Computed values

monoclinic cobalt gold nickel germanide CoAuNi2Ge4 (Pm) / PBEsol / mean Au-site bond distance (CN = 10) 2.696 Å